When the reaction O-H* + Mo(NtBu)2(NMe2)2 → O-Mo(NtBu)2(NMe2)* + HNMe2 (Mo(NtBu)2(NMe2)2 = bis(tert-butylimido)bis(dimethylamido)molybdenum) at a full inhibitor layer of trimethoxy(propyl)silane (bound by Si(nPr)(OMe)3 + H* → SiC5H13O2* + CH4O; 2.8 per nm²) on a-SiO₂ (4.1 OH/nm²) (1.45 nm² surface unit cell, gas-phase pressure of 10 Pa) is calculated with transition-state theory on rev-vdW-DF2//r2SCAN+rVV10 (remark: not checked against measurements; from a constrained structure, not a true saddle; one patch of a glass that a learned potential made; the final products' energy is unknown; the slab has a lower form; with estimated vibrations), the log10 of the net rate per site in s⁻¹ at 150 °C, ignoring competing reactions is -64.3, the log10 of the net rate per site in s⁻¹ at 250 °C, ignoring competing reactions is -53.5 and the log10 of the net rate per site in s⁻¹ at 350 °C, ignoring competing reactions is -46.2.

We ran LDA on h-BN-like GaN with 41.7% Sc substitution on the cation sublattice, layers constrained to be planar (in-plane lattice fixed to that of wurtzite (0001) at -2% biaxial strain, one Ga₂₈Sc₂₀N₄₈ special quasirandom structure) (remark: not checked against measurements) and found that its energy relative to the wurtzite film is 378.5 meV per formula unit.

We ran r²SCAN on a Zn atom (bonded to 4 O at 1.96 to 2.12 Å) in amorphous InGaZnO4 (cooled at 3 K/ps) (defect-free, quenched sample 3) (remark: such values missed their lab check; a learned potential made the glass) and found that its C_Q(⁶⁷Zn) is 25.7 MHz and its electric field gradient asymmetry parameter is 0.14.

We ran optB88-vdW//rev-vdW-DF2 on Si₃H₈_ad on the Si-terminated (112) facet of tetragonal WSi₂ in the presence of 9.6 preadsorbed silicon atoms per nm² (slab cell with a surface area of 1.24 nm²) (remark: the same calculation in rev-vdW-DF2 missed its lab check on clean surfaces) and found that its binding energy to the surface (negative if bound) is -0.87 eV and its coverage-induced change in adsorption energy from the clean surface (positive if weaker) is -0.23 eV.

When the gas-phase oxidative addition Mo(CH2CHCH2)Cp(CO) + HCl → MoH(CH2CHCH2)CpCl(CO) is calculated with ωB97M-V//ωB97X-D3(BJ), the transmission coefficient κ (Eckart tunneling, highest TS, 100 °C) is 1, the transmission coefficient κ (Eckart tunneling, highest TS, 200 °C) is 1, the transmission coefficient κ (Eckart tunneling, highest TS, 300 °C) is 1 and the transmission coefficient κ (Eckart tunneling, highest TS, 400 °C) is 1.

When the 4-cation-layer unsupported (101) slab of anatase TiO₂ (space group I41/amd) (bare surfaces) is calculated with one-shot HSE06 on r2SCAN+rVV10 orbitals and geometries (remark: this method missed its lab check; the k-mesh can miss a band edge), the IE from the bulk valence band edge (two-face mean) is 8.44 eV.

When Zr migration by the vacancy mechanism in TiAl3 (I4/mmm) (on Al's site, paired with a vacancy of Al) is calculated with RPBE on r2SCAN geometries (remark: not checked against measurements; the host rearranges differently round the pair and the lone vacancy), the binding energy of the solute–vacancy pair (positive values mean binding) is 0.68 eV.

When (ethylcyclopentadienyl)(pyrrolyl)ruthenium adsorbed on a full inhibitor layer of acetic acid (bound by AcOH → C2H3O2* + ½ H2; 7.6 per nm²) on bare Ru(0001) surface (1.57 nm² surface unit cell, gas-phase pressure of 10 Pa) is calculated with transition-state theory on optB88-vdW//r2SCAN+rVV10 (remark: not checked against measurements; with estimated vibrations), the base-10 logarithm of the equilibrium fractional coverage of the intact adsorbate at 250 °C, without reactions is -8.2.

When a Cl atom (in ClF, which has no bond to the surface; bonded to F) of reacted ClF3 (split into ClF (with no bond to the surface) and 2 × F (on Si)) on (111) face of silicon whose topmost atoms each carry a single hydrogen atom (adsorbed at an areal density of 0.87/nm²) is calculated with PBEsol ΔSCF on r2SCAN+rVV10 geometries (remark: not checked against measurements; other products may be lower; less sure, as electrons probably drifted into a level that the hole pulls down; a charge-transfer final state, so the main line may lie higher), the Cl 2p3/2 core-level shift with respect to Cl bound to 3 F atoms in gaseous ClF₃ is -8.35 eV.

We ran ωB97M-V//ωB97X-D3(BJ) on the gas-phase dissociation 1-C4F8⁻ → CF2CFCF2CF2⁻ + F (parent molecule: octafluoro-1-butene) (remark: not checked against measurements) and found that its dissociation energy at 0 K is 3.76 eV.

When one Ar atom in amorphous porous organosilicate (SiCOH) with a 2:3 molar ratio of methyl groups to silicon (Si₂₇C₁₈O₄₅H₅₄ structural model) (site of lowest insertion energy in one supercell, nearest atom of the unperturbed glass 2.88 Å from its center, tightest contact Ar–H 3.01 Å, thermal motion neglected) is calculated with r2SCAN+rVV10 (remark: the glass is a bond-switching model), the harmonic vibrational frequency of the guest's highest mode with the glass atoms frozen is 40 cm-1 and the 2nd highest harmonic frequency of the guest (host atoms fixed) is 30 cm-1.

When an O atom (bonded to 1 In, 2 Ga and 1 Zn; 3.03 Å from the defect) at interstitial H (charge +1; as a hydroxyl; nearest metals Zn at 2.5 Å, Zn at 2.5 Å, In at 2.5 Å, Ga at 2.8 Å and Ga at 2.8 Å) in amorphous In-Ga-Zn oxide (In:Ga:Zn = 4:2:3) is calculated with LAK on r2SCAN geometries (remark: such values missed their lab check; a learned potential made the glass), the C_Q (e²qQ/h) of ¹⁷O is 2.53 MHz.